Computed values

crystal	symmetry	case	method	remark	result
δ-Ni₂Al₃	P-3m1	at the r2SCAN equilibrium geometry	HSE06 + Boltzmann transport with a constant relaxation time	the same calculation in r2SCAN missed its lab check on Hall coefficients for a constant mean free path	weak-field ordinary Hall coefficient at 295 K with the magnetic field along the a axis 2.50 ×10⁻¹⁰ m³/C; ordinary weak-field Hall coefficient at 295 K with the field along the c axis (negative for electron-like carriers) 3.61 ×10⁻¹⁰ m³/C; directional mean of the ordinary Hall coefficient for ω_cτ ≪ 1 at 295 K (R_H < 0 for electrons) 2.87 ×10⁻¹⁰ m³/C
C14 Laves phase Na₂Ba	-	at the r2SCAN equilibrium geometry	r²SCAN + Boltzmann transport with a constant relaxation time	this method missed its lab check on Hall coefficients for a constant mean free path; a lower, magnetic state may exist	weak-field ordinary Hall coefficient at 295 K with the magnetic field along the a axis -7.61 ×10⁻¹⁰ m³/C; ordinary weak-field Hall coefficient at 295 K with the field along the c axis (negative for electron-like carriers) -5.11 ×10⁻¹⁰ m³/C; directional mean of the ordinary Hall coefficient for ω_cτ ≪ 1 at 295 K (R_H < 0 for electrons) -6.77 ×10⁻¹⁰ m³/C
tetratin triphosphide (Sn₄P₃)	R-3m	at the r2SCAN equilibrium geometry	r²SCAN + Boltzmann transport with a constant mean free path	this method missed its lab check; the mean Hall coefficient's sign depends on the scattering that is assumed	weak-field ordinary Hall coefficient at 295 K with the magnetic field along the a axis 1.98 ×10⁻¹⁰ m³/C; ordinary weak-field Hall coefficient at 295 K with the field along the c axis (negative for electron-like carriers) 3.53 ×10⁻¹⁰ m³/C; directional mean of the ordinary Hall coefficient for ω_cτ ≪ 1 at 295 K (R_H < 0 for electrons) 2.49 ×10⁻¹⁰ m³/C
La₂AuP₂O	C2/m	crystal structure from r²SCAN, cell edges b, c, a in order of increasing length	PBEsol + Boltzmann transport with a constant mean free path	the same calculation in r2SCAN missed its lab check; its Fermi surface is small, so slight doping could change this greatly; it has a gap, or nearly one, in some functional, so may be no metal; a component's sign depends on the scattering that is assumed; so anisotropic that a polycrystal's value can lie far from the mean	directional mean of the ordinary Hall coefficient for ω_cτ ≪ 1 at 295 K (R_H < 0 for electrons) -106 ×10⁻¹⁰ m³/C
primitive tetragonal YRh₄B₄	-	at the r2SCAN equilibrium geometry	PBEsol + Boltzmann transport with a constant relaxation time	the same calculation in r2SCAN missed its lab check on Hall coefficients for a constant mean free path	weak-field ordinary Hall coefficient at 295 K with the magnetic field along the a axis -0.866 ×10⁻¹⁰ m³/C; ordinary weak-field Hall coefficient at 295 K with the field along the c axis (negative for electron-like carriers) -2.69 ×10⁻¹⁰ m³/C; directional mean of the ordinary Hall coefficient for ω_cτ ≪ 1 at 295 K (R_H < 0 for electrons) -1.48 ×10⁻¹⁰ m³/C
LaRh₃	R-3m	at the r2SCAN equilibrium geometry	LAK + Boltzmann transport with a constant relaxation time	the same calculation in r2SCAN missed its lab check on Hall coefficients for a constant mean free path	weak-field ordinary Hall coefficient at 295 K with the magnetic field along the a axis 0.887 ×10⁻¹⁰ m³/C; ordinary weak-field Hall coefficient at 295 K with the field along the c axis (negative for electron-like carriers) 1.68 ×10⁻¹⁰ m³/C; directional mean of the ordinary Hall coefficient for ω_cτ ≪ 1 at 295 K (R_H < 0 for electrons) 1.15 ×10⁻¹⁰ m³/C
La2IrIn8	P4/mmm	r2SCAN structure	r²SCAN + Boltzmann transport with a constant relaxation time	this method missed its lab check on Hall coefficients for a constant mean free path; so anisotropic that a polycrystal's value can lie far from the mean	weak-field ordinary Hall coefficient at 295 K with the magnetic field along the a axis -2.53 ×10⁻¹⁰ m³/C; ordinary weak-field Hall coefficient at 295 K with the field along the c axis (negative for electron-like carriers) -4.65 ×10⁻¹⁰ m³/C; directional mean of the ordinary Hall coefficient for ω_cτ ≪ 1 at 295 K (R_H < 0 for electrons) -3.24 ×10⁻¹⁰ m³/C
CsHgBr₃	Pm-3m	at the r2SCAN equilibrium geometry	PBEsol + Boltzmann transport with a constant mean free path	the same calculation in r2SCAN missed its lab check; without dispersion, so weakly bound layers or chains may lie too far apart; the mean Hall coefficient's sign depends on the scattering that is assumed	low-field Hall coefficient R_0 at T = 295 K 38.1 ×10⁻¹⁰ m³/C
Ta₂AlC MAX phase	P6₃/mmc	at the r2SCAN equilibrium geometry	PBEsol + Boltzmann transport with a constant mean free path	the same calculation in r2SCAN missed its lab check; so anisotropic that a polycrystal's value can lie far from the mean	weak-field ordinary Hall coefficient at 295 K with the magnetic field along the a axis -3.40 ×10⁻¹⁰ m³/C; ordinary weak-field Hall coefficient at 295 K with the field along the c axis (negative for electron-like carriers) -1.39 ×10⁻¹⁰ m³/C; directional mean of the ordinary Hall coefficient for ω_cτ ≪ 1 at 295 K (R_H < 0 for electrons) -2.73 ×10⁻¹⁰ m³/C
HfSn	P213	r2SCAN structure	LAK + Boltzmann transport with a constant relaxation time	the same calculation in r2SCAN missed its lab check on Hall coefficients for a constant mean free path; the lattice has imaginary phonons at 295 K in one or more functionals	low-field Hall coefficient R_0 at T = 295 K 0.721 ×10⁻¹⁰ m³/C
CsCl-type RhBe	-	-	RPBE + Boltzmann transport with electron-phonon scattering	the same calculation in r2SCAN missed its lab check on Hall coefficients for a constant mean free path	low-field Hall coefficient R_0 at T = 295 K 1.33 ×10⁻¹⁰ m³/C; phonon-limited μ_H(295 K) 20 cm²/(V s)
Ba₃Ir₄Ge₁₆	I4/mmm	at the r2SCAN equilibrium geometry	PBEsol + Boltzmann transport with a constant mean free path	the same calculation in r2SCAN missed its lab check; a component's sign depends on the scattering that is assumed	weak-field ordinary Hall coefficient at 295 K with the magnetic field along the a axis 1.61 ×10⁻¹⁰ m³/C; ordinary weak-field Hall coefficient at 295 K with the field along the c axis (negative for electron-like carriers) -0.752 ×10⁻¹⁰ m³/C; directional mean of the ordinary Hall coefficient for ω_cτ ≪ 1 at 295 K (R_H < 0 for electrons) 0.826 ×10⁻¹⁰ m³/C
SrPd2Ge2	I4/mmm	r2SCAN structure	HSE06 + Boltzmann transport with a constant relaxation time	the same calculation in r2SCAN missed its lab check on Hall coefficients for a constant mean free path	weak-field ordinary Hall coefficient at 295 K with the magnetic field along the a axis 1.73 ×10⁻¹⁰ m³/C; ordinary weak-field Hall coefficient at 295 K with the field along the c axis (negative for electron-like carriers) 0.104 ×10⁻¹⁰ m³/C; directional mean of the ordinary Hall coefficient for ω_cτ ≪ 1 at 295 K (R_H < 0 for electrons) 1.19 ×10⁻¹⁰ m³/C
Hf₂PdH₂	I4/mmm	at the r2SCAN equilibrium geometry	r²SCAN+SOC + Boltzmann transport with a constant relaxation time	the same calculation in r2SCAN missed its lab check on Hall coefficients for a constant mean free path; a component's sign depends on the scattering that is assumed	weak-field ordinary Hall coefficient at 295 K with the magnetic field along the a axis -1.20 ×10⁻¹⁰ m³/C; ordinary weak-field Hall coefficient at 295 K with the field along the c axis (negative for electron-like carriers) 0.414 ×10⁻¹⁰ m³/C; directional mean of the ordinary Hall coefficient for ω_cτ ≪ 1 at 295 K (R_H < 0 for electrons) -0.659 ×10⁻¹⁰ m³/C
A15 V3As	Pm-3n	r2SCAN structure	r²SCAN+SOC + Boltzmann transport with a constant relaxation time	the same calculation in r2SCAN missed its lab check on Hall coefficients for a constant mean free path	low-field Hall coefficient R_0 at T = 295 K 6.03 ×10⁻¹⁰ m³/C
Au₃Zn	Cmce	r2SCAN-relaxed structure, c < b < a	r²SCAN + Boltzmann transport with a constant mean free path	this method missed its lab check; the bands' parts of the mean Hall coefficient nearly cancel, so unequal scattering could change even its sign	weak-field ordinary Hall coefficient at 295 K with the magnetic field along the a axis 1.39 ×10⁻¹⁰ m³/C; low-field Hall coefficient R_0 for H ∥ b at T = 295 K 3.82 ×10⁻¹⁰ m³/C; ordinary weak-field Hall coefficient at 295 K with the field along the c axis (negative for electron-like carriers) 4.67 ×10⁻¹⁰ m³/C; directional mean of the ordinary Hall coefficient for ω_cτ ≪ 1 at 295 K (R_H < 0 for electrons) 3.29 ×10⁻¹⁰ m³/C